With HSE06 with spin-orbit coupling where it matters, over all directions, we obtain for GaGeO3 [R-3, No. 148] an electron effective mass of 0.75 m_e.
Calculations on the (11-2) facet of InMg2AgSe4 [Cm, No. 8] with DFT (r2SCAN) yield a specific surface energy of 0.46 J m-2.
Calculations on GeSi3O8 [P3221] with hybrid DFT (HSE06) (remark: without LO-TO splitting) yield a top zone-centre optical mode of 1188 1/cm.
Calculations on Ag2HgSiSe3S [P1] with DFT (r2SCAN) yield a high-frequency dielectric constant ε∞ (r2SCAN) of 7.69.